| formula | symmetry | system | theory | result |
|---|---|---|---|---|
| KScTe₂ | R-3m | same cell size and shape as RbScTe₂ | DFT-PBEsol | VRH shear modulus G 17.06 GPa; VRH Young's modulus 41.99 GPa; stiffness matrix element C11 54.54 GPa; stiffness matrix element C12 13.92 GPa; stiffness matrix element C13 12.59 GPa |
| Ba₂GaSbO₆ | Fm-3m | - | DFT-PBEsol | VRH shear modulus G 88.83 GPa; VRH Young's modulus 223.5 GPa; stiffness matrix element C11 234.8 GPa; stiffness matrix element C12 113.7 GPa; stiffness matrix element C44 114.8 GPa |
| CaCu | P6₃/mmc | - | DFT-PBEsol | VRH shear modulus G 13.71 GPa; VRH Young's modulus 35.90 GPa; stiffness matrix element C11 70.32 GPa; stiffness matrix element C12 35.77 GPa; stiffness matrix element C13 16.43 GPa; stiffness matrix element C33 33.36 GPa |
| CoCN₂ (cobalt cyanamide) | P6₃/mmc | - | PET-OMat-S (machine-learned potential) | VRH shear modulus G 56.72 GPa; VRH Young's modulus 151.7 GPa; stiffness matrix element C11 202.4 GPa; stiffness matrix element C12 80.02 GPa; stiffness matrix element C13 128.8 GPa; stiffness matrix element C33 458.0 GPa |
| Cs₂MnF₄ (cesium tetrafluoromanganate(II)) | I4/mmm | - | SevenNet-0 (machine-learned potential) | VRH shear modulus G 14.86 GPa; VRH Young's modulus 38.17 GPa; stiffness matrix element C11 54.43 GPa; stiffness matrix element C12 20.44 GPa; stiffness matrix element C13 18.12 GPa; stiffness matrix element C33 44.82 GPa |
| Li₂CdGeS₃Se | Cm | - | DFT-PBEsol | VRH shear modulus G 16.82 GPa; VRH Young's modulus 44.49 GPa; Voigt-Reuss-Hill Poisson ratio ν_VRH 0.323; polycrystalline longitudinal sound velocity 4.219 km/s; transverse sound velocity v_t of the polycrystalline aggregate 2.158 km/s |
| Zr3As4 | I-43d | - | PET-OMat-S (machine-learned potential) | VRH shear modulus G 46.78 GPa; VRH Young's modulus 123.1 GPa; stiffness matrix element C11 178.4 GPa; stiffness matrix element C12 77.51 GPa; stiffness matrix element C44 44.47 GPa; Voigt-Reuss-Hill Poisson ratio ν_VRH 0.316 |
| BaRu₃Ni₂ | P6/mmm | - | PET-OMat-S (machine-learned potential) | VRH shear modulus G 37.11 GPa; VRH Young's modulus 101.9 GPa; stiffness matrix element C11 164.6 GPa; stiffness matrix element C12 120.4 GPa; stiffness matrix element C13 108.6 GPa; stiffness matrix element C33 206.7 GPa |